DFT results

formula & system & method & remark & ⁷¹Ga quadrupolar coupling constant C_Q [MHz] \\
\hline
amorphous InGaZnO4 of low density (4.75 g/cm³) & Ga atom (bonded to 4 O; 3.97 Å from the defect) at an O vacancy holding two H (charge 0; as two H on metals; the missing O was bonded to 2 In and 1 Ga; nearest metals Ga at 1.7 Å, In at 2.0 Å, In at 2.4 Å, Ga at 3.3 Å and Zn at 3.8 Å) & LAK on r2SCAN geometries & such values missed their lab check; a learned potential made the glass & 18.3 \\
amorphous Ga2O3 & Ga atom (bonded to 4 O at 1.83 to 1.87 Å) (the 2nd highest in coupling of 3 such), defect-free, quenched sample 1 & LAK on r2SCAN geometries & such values missed their lab check; a learned potential made the glass & -13.7 \\